Calculations on monoclinic RbOsV2O8 in C2/m with r2SCAN yield an E_coh (SOC) of 5.50 eV per atom.

Calculations on rhombohedral KNa2IrCl6 in R3 with r2SCAN+rVV10 yield an E_coh (SOC) of 3.35 eV per atom.

With r2SCAN, we obtain for orthorhombic Ca2WO5 in Pnma an E_coh (SOC) of 6.17 eV per atom.

Calculations on K2Li3IrO6 in C2/m with r2SCAN yield an E_coh (SOC) of 3.97 eV per atom.

Calculations on monoclinic HfPN3 in C2/c with r2SCAN yield an E_coh (SOC) of 5.99 eV per atom.

Calculations on orthorhombic HfZnAl in Imma with r2SCAN yield an E_coh (SOC) of 4.13 eV per atom.

With r2SCAN, we obtain for orthorhombic Na2WO2F4 in Pbcn an E_coh (SOC) of 4.94 eV per atom.

Calculations on tetragonal Ta4NbRu5 in P4/mmm with r2SCAN yield an E_coh (SOC) of 7.05 eV per atom.

Calculations on monoclinic Ca2ZnOsO6 in P21/c with r2SCAN yield an E_coh (SOC) of 5.21 eV per atom.

Calculations on CaRhIrO6 in P-31c with r2SCAN yield an E_coh (SOC) of 4.82 eV per atom.

With r2SCAN, we obtain for monoclinic CaWO4 in P21/c an E_coh (SOC) of 6.23 eV per atom.

Calculations on rhombohedral Li4Hf3S8 in R-3m with r2SCAN yield an E_coh (SOC) of 4.91 eV per atom.

With r2SCAN, we obtain for triclinic Y3TaO7 in P1 an E_coh (SOC) of 7.21 eV per atom.

Calculations on Cu3TaS4 in Pmn21 with r2SCAN yield an E_coh (SOC) of 4.52 eV per atom.

Calculations on rhombohedral Na2Li6PtO6 in R-3 with r2SCAN yield an E_coh (SOC) of 3.96 eV per atom.

With r2SCAN, we obtain for IrPS in Pca21 an E_coh (SOC) of 5.11 eV per atom.

With r2SCAN, we obtain for hexagonal RbOsO3 in P63/mmc an E_coh (SOC) of 4.80 eV per atom.

Calculations on monoclinic MgWO4 in C2/c with r2SCAN+rVV10 yield an E_coh (SOC) of 6.15 eV per atom.

With r2SCAN, we obtain for cubic ZrNiIrAl in F-43m an E_coh (SOC) of 5.84 eV per atom.

With r2SCAN, we obtain for monoclinic K2WO2F4 in C2/m an E_coh (SOC) of 4.80 eV per atom.

With r2SCAN+rVV10, we obtain for C12H18ClIrO in P-1 an E_coh (SOC) of 4.59 eV per atom.

With r2SCAN, we obtain for tetragonal ZrTaO4 in I41md an E_coh (SOC) of 7.28 eV per atom.

With r2SCAN, we obtain for cubic KTaF6 in Fm-3m an E_coh (SOC) of 5.20 eV per atom.

With r2SCAN, we obtain for cubic Rb2NaIrH6 in Fm-3m an E_coh (SOC) of 2.72 eV per atom.